Calculated properties

V3Rh5 (Amm2), neutral Rh vacancy (Vac_Rh) (site 2 of 3), in the rhodium-rich limit, using a cell of 32 atoms | hybrid DFT (HSE06) (remark: doubtful: it includes the strain energy of another functional's geometry) | formation energy: 0.0 eV
HfTiMoNi(110) slab (P4mm), 4.5 Å slab | optPBE-vdW | work function: 4.3 eV
NbMo3Se6Te2 (P1), Bi replacing Te (BiTe) (next to 1 Mo and 2 Nb), 1 out of 4 | rVV10 (remark: doubtful: it relaxed to a cell whose proportions differ from the given one's by over 8%) | substitution energy: 0.8 eV
PbCd3Se2Te2 (Amm2) | DFT-PBEsol (remark: without LO-TO splitting) | highest zone-center phonon frequency: 191 cm⁻¹
NiCu2Al2(010) slab (Cm), 7.1 Å slab | DFT-PBEsol (remark: doubtful) | density of states within about 0.2 eV of the Fermi level: 0.352 states/eV per atom
SbPS4 (C2221) | SCAN | hole mass (harmonic mean over directions): 0.953 m_e
BaRh2In(10-10) slab (R-3m), 6.7 Å slab | hybrid DFT (HSE06) | density of states within about 0.2 eV of the Fermi level: 0.396 states/eV per atom
Ca3RhGa3Ge2 (P-62m), (10-10) surface, 5.9 Å film | hybrid DFT (HSE06) | work function: 3.4 eV
BaIrNiAs2(100) slab (I-4m2), 8.0 Å slab | DFT-PBEsol | surface energy: 0.8 J/m²
ScHfCo2(110) slab (P4/mmm), 4.4 Å slab | DFT (r2SCAN) | surface energy: 2.0 J/m²
Y2NiAs2(11-20) slab (P63/mmc), 8.1 Å slab | r2SCAN+rVV10 | surface energy: 1.6 J/m²
PtPdNi2(11-20) slab (R-3m), 5.3 Å slab | hybrid DFT (HSE06) | net magnetic moment: 0.7 μB per atom